[SevenNet-0 (machine-learned potential)] Ba2MgTe2F2 in P-4m2: GH = 15.91 GPa, E_Hill = 41.86 GPa, elastic modulus C11 = 72.64 GPa, elastic modulus C12 = 23.42 GPa, elastic modulus C13 = 28.21 GPa, elastic modulus C33 = 44.11 GPa
[PET-OMat-S (machine-learned potential)] YSc2InN4 in Pmmm: GH = 107.2 GPa, E_Hill = 265.9 GPa, VRH Poisson's ratio = 0.240, polycrystalline longitudinal sound velocity = 7.419 km/s, polycrystalline shear wave velocity = 4.341 km/s, θD^el = 613.4 K
[PET-OMAD-S (machine-learned potential)] Nb3Mo2 in I4/mmm: GH = 54.61 GPa, E_Hill = 149.3 GPa, elastic modulus C11 = 301.2 GPa, elastic modulus C12 = 133.7 GPa, elastic modulus C13 = 129.5 GPa, elastic modulus C33 = 301.0 GPa
[PBEsol] VTe4 in P4/mcc: GH = 16.13 GPa, E_Hill = 42.43 GPa, elastic modulus C11 = 86.80 GPa, elastic modulus C12 = 16.84 GPa, elastic modulus C13 = 22.07 GPa, elastic modulus C33 = 54.23 GPa
[PET-OMat-S (machine-learned potential)] LaAuTe in P4/nmm: GH = 7.40 GPa, E_Hill = 21.24 GPa, elastic modulus C11 = 66.33 GPa, elastic modulus C12 = 54.62 GPa, elastic modulus C13 = 44.97 GPa, elastic modulus C33 = 73.34 GPa
[PET-OMat-S (machine-learned potential)] BaSrAl4 in Imm2: GH = 31.63 GPa, E_Hill = 75.23 GPa, VRH Poisson's ratio = 0.189, polycrystalline longitudinal sound velocity = 4.858 km/s, polycrystalline shear wave velocity = 3.007 km/s, θD^el = 331.8 K
[EAM (force field)] TaAlCu4 in F-43m: GH = 49.66 GPa, E_Hill = 129.7 GPa, elastic modulus C11 = 158.8 GPa, elastic modulus C12 = 87.98 GPa, elastic modulus C44 = 62.28 GPa, VRH Poisson's ratio = 0.306
[PET-OMat-S (machine-learned potential)] Mg2AgAu4 in I4/mmm: GH = 23.95 GPa, E_Hill = 66.01 GPa, elastic modulus C11 = 125.3 GPa, elastic modulus C12 = 66.69 GPa, elastic modulus C13 = 81.31 GPa, elastic modulus C33 = 102.6 GPa